DFT results

At the r2SCAN+rVV10 level, the reaction SiHCl3(g) → SiHCl2* + Cl* (dissociative adsorption) at the two atoms of one dimer (bare Si and bare Si) on Si(001)-(2×1) with spectator H adatoms and a single Sn atom buried directly below the reaction site (2.36 nm² cell) shows a TS distance between the two Si atoms that become bonded of 3.06 Å, a TS distance between the Cl and Si atoms that become bonded of 2.42 Å, a TS bond length of the Si–Cl bond that is cleaved of 2.16 Å and a lower limit of the transition-state imaginary frequency of 98 1/cm.
At the r2SCAN+rVV10 level, the reaction Si2H6(g) → SiH3* + SiH3* (dissociative adsorption) at the two atoms of one dimer (bare Si and bare Si) on Si₀.₂₅Ge₀.₇₅(001)-(2×1) with H background coverage around the reaction site (2.51 nm² cell) (remark: one random arrangement of the alloy) shows a Si-Si distance at the transition state (a bond that the reaction forms, shorter of two) of 2.58 Å, a Si-Si distance at the transition state (a bond that the reaction forms, longer of two) of 2.90 Å, a TS bond length of the Si–Si bond that is cleaved of 2.46 Å and a lower limit of the transition-state imaginary frequency of 238 1/cm.
According to r2SCAN+rVV10, the reaction SiHCl(g) + H* → SiH2Cl* (insertion in a surface bond) at a surface Si atom at a step's edge on H/Si(001)-(2×1) with unrebonded SB-type steps (4.73 nm² cell) has a TS distance between the two Si atoms that become bonded of 2.38 Å, a TS distance between the Si and H atoms that become bonded of 1.67 Å, a TS bond length of the Si–H bond that is cleaved of 1.77 Å and a lower limit of the transition-state imaginary frequency of 255 1/cm.
At the r2SCAN+rVV10 level, the reaction SiHCl3(g) → SiCl3* + H* (dissociative adsorption) at two neighbouring atoms of a step's edge (bare Si and bare Si) on H-covered 4H-SiC(000-1) with bilayer steps, apart from the reacting sites (2.62 nm² cell) (remark: a structure isn't fully relaxed; its electronic state is in doubt) shows a TS distance between the two Si atoms that become bonded of 4.70 Å, a TS distance between the H and Si atoms that become bonded of 2.03 Å, a TS bond length of the Si–H bond that is cleaved of 1.60 Å and a lower limit of the transition-state imaginary frequency of 211 1/cm.
At the r2SCAN+rVV10 level, the reaction SiH3CH3(g) → SiH2CH3* + H* (dissociative adsorption) at the two atoms of one dimer (bare Si and bare Si) on clean Si(001)-(2×1) with one subsurface As atom just below the reaction site (2.36 nm² cell) shows a TS distance between the two Si atoms that become bonded of 2.76 Å, a TS distance between the H and Si atoms that become bonded of 1.59 Å, a TS bond length of the Si–H bond that is cleaved of 1.77 Å and a lower limit of the transition-state imaginary frequency of 160 1/cm.
According to r2SCAN+rVV10, the reaction SiH2Cl2(g) → SiHCl2* + H* (dissociative adsorption) at the two atoms of one dimer (bare Si and bare Si) on clean Si(001)-(2×1) with one subsurface P atom just below the reaction site (2.36 nm² cell) has a TS distance between the two Si atoms that become bonded of 2.88 Å, a TS distance between the H and Si atoms that become bonded of 1.66 Å, a TS bond length of the Si–H bond that is cleaved of 1.64 Å and a lower limit of the transition-state imaginary frequency of 99 1/cm.
According to r2SCAN+rVV10, the reaction SiH2Cl2(g) → SiH2Cl* + Cl* (dissociative adsorption) at the two atoms of one dimer (bare Si and bare Si) on hydrogen-covered Si(001)-(2×1) surface, apart from the reaction site, with one antimony atom in the nearest equivalent top-layer site that has no bond to the reaction site (no H on Sb, 2.36 nm² cell) has a TS distance between the two Si atoms that become bonded of 3.00 Å, a TS distance between the Cl and Si atoms that become bonded of 2.38 Å, a TS bond length of the Si–Cl bond that is cleaved of 2.17 Å and a lower limit of the transition-state imaginary frequency of 57 1/cm.
According to r2SCAN+rVV10, the reaction SiH4(g) → SiH3* + H* (dissociative adsorption) at the two atoms of one dimer (bare Si and bare Si) on clean Si(001)-2x1, one Ga in the nearest non-bonded like site of the top layer (2.36 nm² cell) has a TS distance between the two Si atoms that become bonded of 2.82 Å, a TS distance between the H and Si atoms that become bonded of 1.61 Å, a TS bond length of the Si–H bond that is cleaved of 1.70 Å and a lower limit of the transition-state imaginary frequency of 177 1/cm.